1. gas-phase dissociation Si(NMe2)3(NEtMe) → Si(NMe2)2(NEtMe) + NMe2: B2GP-PLYP-D3(BJ)//ωB97X-D3(BJ) (remark: not checked against measurements) bond dissociation energy at 0 K 4.22 eV
2. Cl replacing Al at the coincidence interface between Al3Sc(111) and Ti(0001), energetically preferred site, coverage of one solute per 0.87 nm², surface cells matched 1:4, misorientation 0°, Ti in-plane strains -1.6% and -1.6%: r2SCAN (remark: an idealized interface, with no sites tried inside the Ti) shortest Cl-Ti distance from the solute 2.40 Å, shortest Cl-Sc distance from the solute 2.86 Å, shortest Cl-Al distance from the solute 2.96 Å, Hirshfeld magnetic moment of the Cl solute 0.00 μB, Voronoi volume of the Cl solute 17.5 Å³
3. amorphous InGaZnO4 of low density (5.53 g/cm³), O atom (bonded to 3 In at 2.06 to 2.20 Å), defect-free, quenched sample 1: LAK on r2SCAN geometries (remark: such values missed their lab check; a learned potential made the glass) quadrupole coupling C_Q of ¹⁷O -3.00 MHz
4. V2AlC (P63/mmc), Cu on V's site: RPBE on r2SCAN geometries (remark: not checked against measurements) solution energy (against bulk Cu and bulk V) 2.47 eV